Compound	Case	Functional	Remark	Result
polar orthorhombic (Pca21) HfO2 with Sn on 6.25% of the cation sites	(001) film at -2% biaxial strain, one quasi-random Hf30Sn2O64 cell, uniform polarization reversal through the tetragonal structure	r²SCAN	the same calculation in r2SCAN+rVV10 missed its lab check; real films switch at far lower fields	E_c (intrinsic, max. path slope, forward) 18.5 MV/cm; ideal coercive field from the steepest point of the switching energy profile, backward 21.6 MV/cm
chlorinated α-Al2O3(0001) carrying 5.1 terminal Cl and 5.1 μ-OH groups per nm²	reaction O-H* + WF6 → O-WF5* + HF (first ligand exchange), periodic cell with a 1.37 nm² cross section	RPBE//r2SCAN+rVV10	not checked against measurements; other bonds change too	E(separated products) − E(separated reactants) 2.66 eV; net energy change for adsorption plus surface reaction, starting from separated reactants and excluding product desorption 2.67 eV; desorption energy of the gas-phase product -0.01 eV